Simulation summary

rev-vdW-DF2 run on orthorhombic NiGe in Pnma finished: density of states within about 0.2 eV of the Fermi level = 0.292 states/eV per atom
r2SCAN meta-GGA run on TiV2C in Cmcm, (010) face, 8.6 Å thick finished: density of states within about 0.2 eV of the Fermi level = 0.792 states/eV per atom
DFT-LDA run on Rb2IrO2F4 in C2/m, (110) face, 20.7 Å thick finished: density of states within about 0.2 eV of the Fermi level = 0.563 states/eV per atom, spin polarisation near the Fermi level = 96.64 %, largest spin moment on one atom = 0.398 μB
HISS run on Ti2TaGe6 in C222, (001) face, 6.7 Å thick finished: density of states within about 0.2 eV of the Fermi level = 0.575 states/eV per atom
HSEsol+SOC run on BaNiGe2 in R-3m finished: density of states within about 0.2 eV of the Fermi level = 0.328 states/eV per atom, mean Fermi velocity = 6.546 10⁵ m/s
r2SCAN meta-GGA run on CrMn2Ni in P4/mmm, (110) surface, 4.1 Å film (remark: doubtful) finished: density of states within about 0.2 eV of the Fermi level = 0.592 states/eV per atom, spin polarisation near the Fermi level = -34.91 %, largest spin moment on one atom = 3.533 μB
HSE06 hybrid DFT run on Hf2ZnC, (10-10) film, about 8 Å thick (on the ordered crystal's own axes) finished: density of states within about 0.2 eV of the Fermi level = 0.514 states/eV per atom
r2SCAN+rVV10 run on L12 Pd3Cu finished: density of states within about 0.2 eV of the Fermi level = 0.951 states/eV per atom
HSE06 hybrid DFT run on Zr2Ti4MoN7 in C2/m, (100) face, 9.6 Å thick finished: density of states within about 0.2 eV of the Fermi level = 0.360 states/eV per atom
r2SCAN meta-GGA run on AlSn4 in Ccce, (001) face, 9.9 Å thick finished: density of states within about 0.2 eV of the Fermi level = 0.422 states/eV per atom
HSE12s run on Ag3Zn2F8 in C2/m, (010) face, 9.6 Å thick finished: density of states within about 0.2 eV of the Fermi level = 0.322 states/eV per atom
r2SCAN meta-GGA run on Hf4AuS8 in F-43m, (001) face, 10.4 Å thick finished: density of states within about 0.2 eV of the Fermi level = 0.237 states/eV per atom
HSE06 hybrid DFT run on ZrTiN in C2/m, (010) surface, 6.3 Å film finished: density of states within about 0.2 eV of the Fermi level = 0.588 states/eV per atom
HISS run on Sc5Si2Te2, (001) film, about 11 Å thick (on the ordered crystal's own axes), with Y for the outermost Sc finished: density of states within about 0.2 eV of the Fermi level = 0.597 states/eV per atom
HSE06 hybrid DFT run on Mg3PdZn in C2/m finished: density of states within about 0.2 eV of the Fermi level = 0.248 states/eV per atom
HISS run on Fe3CoNi in P4mm, (110) face, 3.5 Å thick finished: density of states within about 0.2 eV of the Fermi level = 0.120 states/eV per atom, largest spin moment on one atom = 3.358 μB
GGA-PBEsol run on Pt2PdB in Cmcm finished: density of states within about 0.2 eV of the Fermi level = 0.482 states/eV per atom
GAM run on Co2AlSi, (110)-oriented slab, roughly 8 angstroms thick, using the ordered phase's crystallographic axes, outermost aluminum atoms replaced by gallium finished: density of states within about 0.2 eV of the Fermi level = 0.633 states/eV per atom, spin polarisation near the Fermi level = -39.68 %, largest spin moment on one atom = 0.752 μB
optB88-vdW run on HfNbMn2 in Fm-3m, (110) face, 6.5 Å thick finished: density of states within about 0.2 eV of the Fermi level = 1.066 states/eV per atom, spin polarisation near the Fermi level = -38.57 %, largest spin moment on one atom = 1.977 μB
rev-vdW-DF2 run on OsOF3 in Cmcm, 2D sheet, layer number N = 1 (remark: doubtful: the average over energy may be far from the value at the Fermi level itself, and can even change the other way) finished: density of states within about 0.2 eV of the Fermi level = 0.229 states/eV per atom
HSE06 hybrid DFT run on ZrTiAg in P4/nmm finished: density of states within about 0.2 eV of the Fermi level = 0.555 states/eV per atom
r2SCAN+D3(BJ)+SOC run on Ti3Pd3Ge2Si in P-62m, (10-10) face, 11.3 Å thick finished: density of states within about 0.2 eV of the Fermi level = 0.807 states/eV per atom
HSE06 hybrid DFT run on ScCuB in Cmcm, (100) face, 6.8 Å thick finished: density of states within about 0.2 eV of the Fermi level = 0.405 states/eV per atom
HISS run on MgNi6Ge6 in P6/mmm, (10-11) face, 11.4 Å thick finished: density of states within about 0.2 eV of the Fermi level = 0.266 states/eV per atom
r2SCAN meta-GGA run on LaY4Al2 in R-3m, (10-11) face, 4.5 Å thick finished: density of states within about 0.2 eV of the Fermi level = 1.317 states/eV per atom
r2SCAN meta-GGA run on SrMgAgZn in R3m, (11-20) face, 4.7 Å thick finished: density of states within about 0.2 eV of the Fermi level = 0.741 states/eV per atom
rev-vdW-DF2 run on Hf3Ru2Ir in P4/mmm, (110) face, 9.2 Å thick finished: density of states within about 0.2 eV of the Fermi level = 0.451 states/eV per atom
DFT-LDA run on Ag2V3S6Te in P-62m, (10-10) face, 14.1 Å thick finished: density of states within about 0.2 eV of the Fermi level = 0.316 states/eV per atom
BEEF-vdW run on RhNiP in P4/nmm finished: density of states within about 0.2 eV of the Fermi level = 0.148 states/eV per atom
r2SCAN meta-GGA run on ZrMoN in P4/nmm, (100) face, 6.4 Å thick finished: density of states within about 0.2 eV of the Fermi level = 0.818 states/eV per atom
r2SCAN+rVV10 run on CaGe3 in I4/mmm, (101) face, 12.6 Å thick finished: density of states within about 0.2 eV of the Fermi level = 0.393 states/eV per atom
r2SCAN meta-GGA run on FeB4 in P6_3/mmc, (10-10) face, 9.9 Å thick finished: density of states within about 0.2 eV of the Fermi level = 0.274 states/eV per atom, spin polarisation near the Fermi level = -2.37 %, largest spin moment on one atom = 2.292 μB